| compound | space group | system | method | remark | total magnetic moment per cell [μB] | maximum site-projected spin moment [μB] |
|---|---|---|---|---|---|---|
| tetragonal CZTSe (Cu2ZnSnSe4) | I-42m | ruthenium-on-copper substitution, 1 out of 8 | r2SCAN+D3(BJ)-ATM | doubtful: the moment doesn't fit the electron count, so bands are partly filled on this k-mesh | 2.844 | 1.862 |